Simulation summary

Cs2GeCl5Br (space group I4mm), (100) surface, 7.3 Å film | HISS (remark: doubtful: it includes the strain energy of another functional's geometry) | surface energy per unit area: 0.1 J m-2
Au2Zr (space group #139), (100) surface plane, 8.9 Å film | MACE-MPA-0 (machine-learned potential) | surface energy per unit area: 1.5 J m-2
CoCrV4 (space group #123), (110) surface plane, 8.2 Å film | r²SCAN+rVV10 | surface energy per unit area: 3.2 J m-2
Mg2Au4CuSn (space group R-3m), (10-10) surface, 5.3 Å film | PET-OMat-S (machine-learned potential) | surface energy per unit area: 0.7 J m-2
SnAg3La4 (space group #139), (100) surface plane, 8.1 Å film | DFT (PBEsol) | surface energy per unit area: 0.8 J m-2
Al3Au4 (space group #139), (110) surface plane, 4.9 Å film | r2SCAN meta-GGA | surface energy per unit area: 0.7 J m-2
SnHf8 (space group #139), (101) surface plane, 7.8 Å film | SCAN+rVV10 (remark: doubtful: it includes the strain energy of another functional's geometry) | surface energy per unit area: 2.2 J m-2
MoNi2Zn (space group P4/mmm), (110) surface, 9.3 Å film | DFT-LDA (remark: doubtful: it includes the strain energy of another functional's geometry) | surface energy per unit area: 2.6 J m-2